First-principles data

Calculations on gaseous HfMeCl3 (name: trichloro(methyl)hafnium) with binary-encounter-Bethe (BEB) theory on G0W0 levels//ωB97X-D3(BJ) (remark: not checked against measurements) yield a total ionisation cross section σ$_{ion}$ for 12 eV electrons of 0.124 Å², a total ionisation cross section σ$_{ion}$ for 15 eV electrons of 2.26 Å², a total ionisation cross section σ$_{ion}$ for 20 eV electrons of 6.73 Å², a total ionisation cross section σ$_{ion}$ for 30 eV electrons of 12.4 Å², a total ionisation cross section σ$_{ion}$ for 50 eV electrons of 16.7 Å² and a total ionisation cross section σ$_{ion}$ for 70 eV electrons of 17.4 Å².
Calculations on the nearest metal to an H on metal at an O vacancy holding one H (charge +1) in non-crystalline InGaZnO$_4$ formed by cooling at 3 kelvin per picosecond with LAK ΔSCF on r2SCAN geometries (remark: not checked against measurements; a learned potential made the glass; without the cell's charged background, about 0.2 eV higher per unit of positive charge; some sites include a lasting rearrangement of the glass) yield a mean Ga 2p core-level binding-energy shift over 10 Ga sites (relative to the Ga mean in the defect-free film) of 0.23 eV, a lowest Ga 2p chemical shift from the mean gallium binding energy in the defect-free film (10 sites where the atom is gallium) of -0.09 eV and a Ga 2p BE shift vs. the defect-free film's Ga mean (highest of 10 sites occupied by Ga) of 0.61 eV.
With rev-vdW-DF2, we obtain for NH$_3$_ad on the CoAl(110) facet terminated by both Al and Co and already bearing AlCl at a surface density of 6.6 nm⁻² (lateral cell area: 0.91 nm²) (remark: this method missed its lab check on clean surfaces) an E$_{ads}$ (negative if bound) of -0.85 eV and an adsorption energy penalty vs. the clean surface (positive = weaker binding) of 0.09 eV.
Calculations on the B-H pair ($\mathrm{B_{Al}}$–$\mathrm{H_{i}}$) in wurtzite aluminium nitride (space group P6$_3$mc) (charge 0, spin 1/2, about Cs symmetry, nucleus: Al with 4 N at 1.89 to 1.93 Å, 3.13 Å from the atom with the most spin, mean of 2 alike) with r2SCAN on HSE06 geometries (remark: this charge is never the stable one) yield an e²qQ/h of ²⁷Al of 1.87 MHz and a net spin within the atom's Voronoi cell of 0.013 electrons.
With rev-vdW-DF2, we obtain for Si-terminated RhSi(011) (MnP type) with subsurface interstitial H (axes b < a < c, weakest-bound atom of a 10.1 H atoms/nm² adlayer (8 per cell), rest left on the surface, most stable site within 2.15 Å below the surface) a maximum displacement d$_{max}$ of any host atom in response to all H in the supercell of 0.33 angstrom and a host deformation energy E$_{def}$ (per cell, all H atoms combined) of 1.00 eV.
With HSEsol, we obtain for the Ge-Mg pair ($\mathrm{Ge_{Al}}$–$\mathrm{Mg_{Al}}$) in corundum (aluminium oxide) (energetically preferred configuration in each charge state) (remark: the pair may not be bound; not checked against measurements) a relaxation volume of the defect with charge -2, electron chemical potential at the VBM of 16.7 Å³, a ΔV$_{rel}$ (q = -2, E$_F$ = E$_C$) of 0.8 Å³, a strain derivative of the defect formation energy, dE_f/dε, for biaxial tension in the (001) plane, q = -2, E$_F$ at the VBM of -704 meV/%, a strain derivative of the defect formation energy for uniaxial stress along [100] (tensile strain positive), charge state -2, E$_F$ at the VBM, minimum over defect orientations of -272 meV/% and a max ∂E$_{form}$/∂ε for [100] uniaxial stress, tension positive, maximum taken over orientations, charge state q = -2, ε$_F$ = VBM of -232 meV/%.
Calculations on the aqueous cleavage of the Si-N bond of Si(NH2)2(OH)-NHSiH3 (a cluster model of silicon nitride) by F⁻ (1 further explicit water, etchant at 1 mol/L, associative path) with ωB97M-V/SMD//B3LYP-D4 (remark: this method missed its lab check; with so few waters the barrier may be far off; ωB97M-V's Si-N barriers are far below those from measured etch rates) yield a gas-phase electronic energy term in the Gibbs free energy barrier ΔG‡ at 25 °C of 32.2 kJ/mol, a continuum solvation component of the Gibbs free energy barrier at 25 °C of 18.2 kJ/mol, a zero-point vibrational energy (ZPVE) contribution to the Gibbs energy of activation at 25 °C of -7.5 kJ/mol, a thermal correction to ΔH‡ at 25 °C (ZPE not included) of -2.6 kJ/mol and a contribution of the entropy of activation to ΔG‡ at 25 °C (−TΔS‡) of 7.1 kJ/mol.
With PW6B95-D3(BJ)//ωB97X-D3(BJ), we obtain for the homogeneous gas reaction IrCl3 + SiF2 → Ir(SiClF2)Cl2 (bond insertion) (remark: the same calculation in ωB97M-V missed its lab check on transition metals' reaction enthalpies; strong spin-orbit coupling is left out) an enthalpy change of the reaction at 298 K of -312.5 kJ/mol.
With PBEsol ΔSCF on r2SCAN+rVV10 geometries, we obtain for an O atom (bonded to 2 Ge of the surface) of reacted O3 (split into O (on Ge) and O2 (on Ge)) on OH- and H-passivated Ge(100)-2×1 (one of each per dimer, OH lining one side of the row and H the other) (adsorption density 0.78 nm⁻²) (remark: not checked against measurements; other products may be lower) an O 1s binding energy shift relative to O bonded to O in gas-phase O$_3$ of -6.68 eV.
Calculations on an O atom (bonded to 3 In and 1 Zn; to 3 In and 2 Zn without the defect; 3.20 Å from the defect) at an O vacancy (charge 0; the missing O was bonded to 3 In and 2 Zn; nearest metals Zn at 1.6 Å, In at 1.9 Å, In at 2.4 Å, Zn at 2.4 Å and In at 2.7 Å) in amorphous indium zinc oxide with an atomic In:Zn ratio of 1:2 with DFT-r2SCAN (remark: not checked against measurements; a learned potential made the glass; includes a lasting rearrangement of the glass; with the core hole its sign may differ) yield an initial-state O 1s core-level binding energy shift relative to the O average in the defect-free film of -0.20 eV and an O 1s binding energy shift without final-state effects, relative to the same atom in the absence of the defect of -0.14 eV.
With DD-PBE0 on HSE06 geometries, we obtain for the La-H pair ($\mathrm{La_{Hf}}$–$\mathrm{H_{i}}$) in o-hafnium dioxide (space group Pca2$_1$) (charge +1, spin 1/2, about C1 symmetry, nucleus: La with 8 O at 2.25 to 2.91 Å and 1 H at 2.87 Å, part of the defect, 2.3 Å from the atom with the most spin) (remark: a lower, rearranged state exists; the electron may be partly the host's own) a net spin within the atom's Voronoi cell of 0.034 electrons.
With r2SCAN on HSE06 geometries, we obtain for the Ca-Cl pair ($\mathrm{Ca_{Zr}}$–$\mathrm{Cl_{O}}$) in monoclinic zirconium oxide (space group P2$_1$/c) (charge 0, spin 1/2, on the O site with 3 Zr at a mean 2.09 Å, about C1 symmetry, nucleus: Zr with 7 O at 2.06 to 2.24 Å, 2.22 Å from the atom with the most spin) (remark: this charge is never the stable one; the isotropic part is numerically unsure by about 3 MHz; the isotropic part lacks core polarization; in a test radical the isotropic part was over 25% off the all-electron value) a ⁹¹Zr Fermi contact term A$_{iso}$ of 8.08 MHz.
With r2SCAN on HSE06 geometries, we obtain for the S-H pair ($\mathrm{S_{C}}$–$\mathrm{H_{i}}$) in diamond (carbon) (charge 0, spin 1/2, about Cs symmetry, nucleus: C with 3 C at 1.51 to 1.54 Å and 1 S at 1.78 Å, 1.78 Å from the atom with the most spin) (remark: in a test radical the isotropic part was over 25% off the all-electron value) a carbon-13 contact hyperfine coupling of 148 MHz and a dipolar part of the ¹³C hyperfine interaction, (A∥ − A$_{iso}$)/2 of 9.37 MHz.
Calculations on an O atom (neighbours Ga at 1.82 Å (which has 4 O), In at 2.10 Å (4 O), In at 2.14 Å (5 O); 2.39 Å from the defect) at an O vacancy (charge 0; the missing O was bonded to 2 In and 1 Ga; nearest metals Ga at 1.6 Å, In at 1.8 Å, In at 2.5 Å, In at 3.3 Å and In at 3.5 Å) in amorphous oxide with a metal composition of In:Ga:Zn = 4:1:1 with r2SCAN with half a core hole (remark: such values missed their lab check; a learned potential made the glass) yield an O K-edge onset energy relative to that of the same atom in the defect-free cell of -0.40 eV and an O K-edge absorption centroid shift relative to the same atom without the defect of -0.34 eV.
Calculations on the homogeneous gas reaction in which RhCl3 oxidatively adds H2O to afford RhH(OH)Cl3 with ωB97M-V//ωB97X-D3(BJ) yield an Eckart tunneling correction factor at 100 °C for the highest transition state on the triplet path of 1.8, an Eckart tunneling correction factor at 200 °C for the highest transition state on the triplet path of 1.4, an Eckart tunneling correction factor at 300 °C for the highest transition state on the triplet path of 1.3 and an Eckart tunneling correction factor at 400 °C for the highest transition state on the triplet path of 1.2.
With r2SCAN with semicore states, we obtain for an In atom (bonded to 6 O at 2.11 to 2.25 Å) in amorphous indium gallium oxide with an atomic In:Ga ratio of 2:1 (undefected host, quenched structure no. 6) (remark: such values missed their lab check, which had only other elements; a learned potential made the glass) a ¹¹⁵In quadrupole coupling C_Q (eQV_zz/h) of 44 MHz.